Calculated properties

crystal; symmetry; case; theory; remark; result
tetragonal Y2ZrPd9; P4/mmm, no. 123; neutral hydrogen interstitial, periodic cell with 24 atoms; r2SCAN; -; density of states N(E) averaged over approximately EF ± 0.4 eV 0.217 states/eV per atom
Zr3C2N; P-3m1; (10-10) surface, 8.5 Å film; HSE06; -; calculated E_gap 0.00 eV
tetragonal MgTi4Rh5; P4/mmm, no. 123; (110) surface plane, 8.8 Å thick layer; r2SCAN; -; E_surf 1.68 J m-2
orthorhombic La2IrAu3Al4; C222, no. 21; substitutional gallium on the gold site (4-fold site), 1-in-9 replacement; r2SCAN; -; ΔE_sub 0.42 eV
tetragonal ScRuIn; I4mm, no. 107; -; PBEsol; -; average volume per atom 17.6 A^3/atom
VOCl; Pmmn; sheet, 2 layers; r2SCAN+D3(BJ); -; "mean distance to the closest neighbouring atom 2.097 Å; thickness t measured between outermost atomic centres 13.17 Å; average interlayer spacing 7.932 Å"
Ta3Pt4; -; (110) film, about 7 Å thick; HSE06; -; density of states N(E) averaged over approximately EF ± 0.2 eV 0.468 states/eV per atom
tetragonal Ca2HFBr2; P-4m2, no. 115; -; HSE06+D3(BJ); -; average volume per atom 18.8 A^3/atom
monoclinic CsC2N5; C2/c, no. 15; -; HSE06; doubtful: it relaxed to a cell whose proportions differ from the given one's by over 8%; calculated E_gap 5.92 eV
Ti2NbPd; P4/mmm; (110) surface, 9.0 Å film; HSE06; -; calculated E_gap 0.00 eV
hexagonal Ta3Se4; P6_3/m, no. 176; -; HSE06; -; calculated E_gap 0.00 eV
orthorhombic IrGaGe2; Cmcm, no. 63; (110) surface plane, 7.1 Å thick layer; r2SCAN+SOC; -; work function φ 4.48 eV